compound	space group	system	method	result
HfZr2VN4	Pmmm	in the HfZr2TiN4 lattice	LDA	net moment 0.00 μB/atom
InGa6P4Sb3	Cm	-	MACE-MPA-0 (machine-learned potential)	volume 25.2 Å³/atom
wurtsalt ZnZrN2	P3m1	-1.5% biaxial strain in the (0001) plane	r2SCAN	energy relative to the unstrained cell 8.339 meV/atom; mean in-plane stress, positive in tension -7.175 GPa
BeZn4SeTe4	Imm2	-	HSE06	calculated smallest direct gap 2.357 eV